First-principles data

Compound & Symmetry & Case & Theory & Result \\
\hline
PbSnSi3CGe4(010) surface & Cm, No. 8 & thickness t = 5.8 Å & PW91 & E_vac − EF 4.46 eV \\
PtSeTe(11-20) surface & P3m1, No. 156 & thickness t = 7.8 Å & PET-OMat-S (machine-learned potential) & specific surface energy 0.80 J m⁻² \\
ZrTiPt2Si2 & Pmn21 & (100) surface, 3.8 Å film & r2SCAN & specific surface energy 2.21 J m⁻² \\
HfZrO4 & I41/a & - & SevenNet-0 (machine-learned potential) & maximum phonon frequency at Γ (simulation cell) 682.5 cm-1; HfO2–ZrO2 mixing energy (P42/nmc endmembers as reference) -1.416 meV/atom \\
Hf2SSe3 & C2/m & sheet, 2 layers & PBE+D3(BJ) & ionisation energy 5.57 eV \\
C15 Al2Ca & - & Cd replacing Al, 1-in-32 replacement & r2SCAN+rVV10 & electronic density of states near the Fermi level (within about 0.4 eV) 0.473 states/eV per atom \\
Al5GaAs6 & Pmm2, No. 25 & neutral Al vacancy defect (site 2 of 3), 24-atom cell, chemical potentials of the pure elements & PBEsol & E_f 3.83 eV \\
Sn3Cd2O8(100) surface & C2/m, No. 12 & thickness t = 10.6 Å & PBE & computed smallest valence-to-conduction band gap at the same k-point 1.515 eV \\